Calculated properties

low-density amorphous InGaZnO4 (5.53 g/cm³), O atom (bonded to 2 Ga and 2 Zn at 1.88 to 2.23 Å), defect-free, melt-quenched sample 2 by LAK on r2SCAN geometries (remark: such values missed their lab check; a learned potential made the glass) -> C_Q(¹⁷O) 3.86 MHz